Calculated properties

Compound, Symmetry, Case, Method, Remark, Surface energy σ [J/m²]
monoclinic InGaBP3, Cm, "(0 1 0) surface plane, 3.7-Å-thick slab", r2SCAN, -, 0.57
orthorhombic SrMgAgAl2, Imm2, "(0 1 0) surface plane, 6.8-Å-thick slab", HSE06, doubtful: it includes the strain energy of another functional's geometry, 0.88
tetragonal Sc5In4Ga, P4/mmm, "(1 1 0) surface plane, 9.0-Å-thick slab", HSEsol, doubtful: it includes the strain energy of another functional's geometry, 1.16
tetragonal Fe8Sn, I4/mmm, "(0 0 1) surface plane, 5.3-Å-thick slab", PBEsol, -, 2.58
orthorhombic SrMg2O3, Immm, "(0 1 0) surface plane, 6.2-Å-thick slab", HSE06, -, 1.01
InCu3Au4Sn4, C2/m, "(100) surface, 19.9 Å film", PBEsol, -, 0.65
tetragonal Cu2ZnI4, I-42m, "(1 0 1) surface plane, 5.3-Å-thick slab", PBEsol, -, 0.13
monoclinic Ti2V3C4, C2/m, "(0 0 1) surface plane, 6.3-Å-thick slab", HISS, doubtful: it includes the strain energy of another functional's geometry, 2.49